| Compound | Space group | Case | Theory | Remark | Result |
|---|---|---|---|---|---|
| HfV2O7 | Pa-3 | neutral O vacancy (Vac_O), 24d site (0.06, 0.7, 0.41), O-rich conditions | r2SCAN | - | energy of formation 5.04 eV |
| tetradymite-type Bi2Te2Se | R-3m | Sn-on-Bi substitution (Sn_Bi) | r²SCAN+rVV10 with HSE06 band edges | - | unpaired electron count at charge 0 1; unpaired electron count at charge -1 0.00 |
| monoclinic ZrO2 | P2_1/c | Mg-Ga pair (Mg_Zr–Ga_Zr) | HSE06 | the host may rearrange around Ga_Zr–Mg_Zr(0); the host may rearrange around Ga_Zr–Mg_Zr(-1) | (0/-) defect level above the top of the valence band 0.96 eV; (0/-) defect level below the bottom of the conduction band 4.25 eV |
| Zn2In2S5 | R3m | - | r²SCAN+rVV10 | - | exfoliation energy normalised by in-plane area 53.0 meV/Å²; exfoliation energy 76 meV per atom; interlayer binding energy for an energetically more favourable stacking 55.3 meV/Å²; monolayer density of states at the Fermi level 0.13 per eV per atom; valence–conduction band overlap in the monolayer 0.26 eV |
| hexagonal La2O3 | P-3m1 | H-Ge pair (H_i–Ge_La) | PBE0 | - | pair binding energy (energy cost of separating the pair) for (Ge_La–H_i)^{••} formed from Ge_La^{•} + H_i^{•} 0.71 eV |
| PrMoO4Br | P-1 | (001) surface plane, Br termination above O | r2SCAN | 4f levels left out | mean of the two principal surface stresses (tension positive) 1.2 N/m |
| HgBeTe2 | I-42d | (101) surface plane, half a plane of Hg termination above Te, from the bulk band edges | HSE06 | - | ionization energy 5.49 eV |
| wurtzite AlN | P6_3mc | H-C pair (H_i–C_N) | HSE06 | - | pair binding energy (energy cost of separating the pair) for (C_N–H_i)^{•} formed from C_N^{×} + H_i^{•} 0.86 eV; pair binding energy (energy cost of separating the pair) for (C_N–H_i)^{×} formed from C_N′ + H_i^{•} 2.05 eV; pair binding energy (energy cost of separating the pair) for (C_N–H_i)′′ formed from C_N′ + H_i′ -0.46 eV |